Mo3Si (space group Pm-3n), N trapped at a vacancy of Mo
functional: DFT (r2SCAN)
remark: not checked against measurements
log10 of the vacancies per host atom needed to trap half of the N (100 °C): -24.5
log10 of the vacancies per host atom needed to trap half of the N (400 °C): -13.8
log10 of the vacancies per host atom needed to trap half of the N (800 °C): -8.8

cobalt monosilicide (space group P213), one N atom captured by the Si monovacancy
functional: PBEsol on rescaled r²SCAN geometries
remark: not checked against measurements
log10 of the vacancies per host atom needed to trap half of the N (100 °C): -27.5
log10 of the vacancies per host atom needed to trap half of the N (400 °C): -15.3
log10 of the vacancies per host atom needed to trap half of the N (800 °C): -9.7